DFT results

DFT (r2SCAN) run on amorphous mixed oxide of indium, gallium and zinc in the atomic proportions 3:1:1, O atom (bonded to 4 In; 2.68 Å from the defect) at an O vacancy holding one H (charge +1; as H on metal; the missing O was bonded to 1 In and 3 Zn; nearest metals Zn at 2.0 Å, Zn at 2.1 Å, Zn at 2.4 Å, In at 2.5 Å and In at 3.0 Å) (remark: not checked against measurements; a learned potential made the glass; without the cell's charged background, about 0.2 eV higher per unit of positive charge; with the core hole its sign may differ) finished: initial-state O 1s core-level binding energy shift relative to the O average in the defect-free film = 0.29 eV, change in the atom's initial-state O 1s binding energy on introducing the defect = 0.04 eV
ωB97M(2)//PBE0-D3(BJ) run on gas-phase reaction Ge(OiPr)4 → GeH(OiPr)3 + Me2CO (remark: not checked against measurements) finished: ΔH(298 K) of reaction = 101.8 kJ/mol
DFT-LDA run on P21/c monoclinic phase of ZrO2 with Al dopants on 9.38% of cation sites and V co-dopants on 9.38%, stress-free, one quasi-random Zr26Al3V3O64 cell (remark: not checked against measurements) finished: orientationally averaged ε_∞ = 5.49
r2SCAN on r2SCAN+rVV10 geometries run on CoSi2(111) (bare, Si-Co-Si termination), C atom (bonded to 3 H and N; C-N 1.49 Å; one of 8 alike) of intact adsorbed Ta(NMe2)5, coverage 0.91 per nm² (remark: at best metastable, as a reacted form is lower) finished: C Bader charge (ground state) = 0.31 e, Bader charge on core-ionised C, counting the hole's positive charge = -0.82 e, increase in the adsorbate's Bader electron population with the core hole (an overestimate of the charge transfer) = 0.40, initial-state C 1s CLS range over like atoms (max − min) = 0.57 eV
rev-vdW-DF2//r2SCAN+rVV10 run on amorphous SiO2 with 4.1 OH/nm², MoCl5 adsorbed on a full inhibitor layer of pinacolborane (bound by HBpin + H* → BC6H12O2* + H2; 2.8 per nm²), less one molecule per cell,, 1.45 nm² cell (remark: not checked against measurements; one patch of a glass that a learned potential made; the slab has a lower form) finished: adsorption energy for molecular (undissociated) adsorption, negative if favourable = -0.66 eV
DFT (r2SCAN) run on 2H-WS2 in P63/mmc, V_W–C_S complex, 2H polytype, at the measured lattice, charge -2, atom: C with 2 S at 1.79 Å and 2 W at 2.13 to 2.25 Å, part of the defect finished: net Bader charge on C in the ground state = -0.66 e
r2SCAN+rVV10 run on tBuCOOH adsorbed on 4H-SiC(0001), with one OH on each top Si atom, coverage 1.02 per nm², intact (remark: an idealized termination) finished: net atoms-in-molecules (Bader) charge on the adsorbate = -0.01 e, E_vac(after adsorption) − E_vac(before adsorption) = -0.18 eV
DFT (r2SCAN) run on Al at the Σ13 (31-40)[0001] symmetric tilt grain boundary in hcp Ru, substituting on the most compressed Ru site, one solute atom per 0.83 nm² (remark: this method missed its lab check) finished: segregation energy from substitutional solution in bulk ruthenium (negative when the solute is bound) = -0.50 eV
LAK on r2SCAN geometries run on 3C-SiC (F-43m) with As on 3.7% of the C sites (1.8×10²¹ cm⁻³), periodic array of neutral dopants, at the undoped r2SCAN lattice, no spin-orbit coupling (remark: not checked against measurements) finished: Fermi level relative to the conduction band minimum = 0.653 eV
PBEsol ΔSCF on r2SCAN+rVV10 geometries run on clean a-InGaZnO4 slab, O atom (in CHO2; bonded to C, and to Zn of the surface) of reacted HCOOH (split into CHO2 (on In and Zn) and H (on O)), coverage 0.86 per nm² (remark: not checked against measurements; one small patch, and a learned potential made the glass; other products may be lower) finished: ΔE_B(O 1s) relative to C-bonded O in HCOOH gas = -0.75 eV
RPBE//r2SCAN+rVV10 run on amorphous Ta2O5 with 4.7 OH per nm², reaction O-HfCl3* + H2O → O-HfCl2(OH)* + HCl (co-reactant's ligand exchange; following O-H* + HfCl4 → O-HfCl3* + HCl; the grafted Hf is bonded to two O and one OH of the surface), 1.27 nm² cell (remark: r2SCAN+rVV10 missed its lab check on barriers; a lower path may exist; one patch of a glass that a learned potential made; other bonds change too; the barrier may be largely the molecule's release from another site) finished: E_a from the adsorbed state = 0.59 eV, relative energy of the transition state (zero = separated reactants) = 0.22 eV, backward barrier from an intermediate = 0.62 eV, effective energy barrier including the desorption step (largest climb from any state to any later state) = 0.66 eV
DFT (PBEsol) run on cubic Cu in Fm-3m, random distribution of Si on the Cu sublattice, 12.0 per 100 lattice sites finished: minimum Si–Si nearest-neighbor distance = 2.57 Å, smallest separation between any silicon atom and its nearest copper neighbour = 2.39 Å, minimum Cu–Cu nearest-neighbor distance = 2.47 Å
harmonic transition-state theory on RPBE//rev-vdW-DF2 run on decomposition of adsorbed MoO2(NH2)Cl2 to adsorbed MoO2Cl2 and NH2 over the Mo/N-terminated (001) surface of β-Mo2N finished: log10 of the forward rate constant in s⁻¹ at 200 °C = 7.6, log10 of the forward rate constant in s⁻¹ at 300 °C = 8.5, log10 of the forward rate constant in s⁻¹ at 400 °C = 9.2, log10 of the backward rate constant in site⁻¹ s⁻¹ at 300 °C and unit coverages = 4.6
optB88-vdW//rev-vdW-DF2 run on cyclo[C(CH2)CHCHCHCH] adsorbed on Si-terminated HfSi(210) (axes b < c < a) (remark: the same calculation in rev-vdW-DF2 missed its lab check on binding energies) finished: adsorption free energy in the harmonic approximation at 200 °C and 10 Pa = -1.01 eV, adsorption free energy in the harmonic approximation at 300 °C and 10 Pa = -0.72 eV, adsorption free energy in the harmonic approximation at 400 °C and 10 Pa = -0.43 eV
r2SCAN+rVV10//PBE0-D3(BJ) run on gas-phase reaction Hf(N(CH3)2)3Cp → Hf(N(CH3)2)2(CH3N)Cp + CH3 (remark: not checked against measurements) finished: enthalpy change for the reaction at 298 K = 294.4 kJ/mol
r2SCAN+rVV10 run on W(110) bearing 0.9 terrace F per nm², etch step *WF4 + *F → WF5(g) (the W is an adatom, and takes F from the terrace), 1.13 nm² cell (remark: not checked against measurements; a higher saddle may lie on the way; the open-shell product is less sure) finished: overall activation barrier including product desorption (maximum energy increase from any state to a subsequent one) = 4.92 eV